Calculated properties

Formula  Case  Theory  Remark  Harmonic O-H stretch wavenumber [cm-1]  O-H bond length [Å]  Bader charge of H [e]
H at an interstitial site in a-InGaZnO₄  charge -1, as a hydroxyl whose O is bonded to Ga at 1.89 Å, Ga at 1.92 Å, with the next O 1.57 Å from H  r2SCAN  a learned potential made the glass; this method's wavenumbers just missed their lab check  2931  1.003  0.62